Calculated properties

When Y3Cu6Ga5 (space group Immm) is calculated with DFT (r2SCAN), the ε_2^inter(0.5 eV) is 65, the ε_2^inter(0.75 eV) is 49, the ε_2^inter(1 eV) is 37, the ε_2^inter(1.25 eV) is 31, the ε_2^inter(1.5 eV) is 23 and the ε_2^inter(2 eV) is 15.
When BaCa4Pd5 (space group P4/mmm) is calculated with DFT (r2SCAN), the ε_2^inter(0.5 eV) is 45, the ε_2^inter(0.75 eV) is 38, the ε_2^inter(1 eV) is 45, the ε_2^inter(1.25 eV) is 37, the ε_2^inter(1.5 eV) is 26 and the ε_2^inter(2 eV) is 9.8.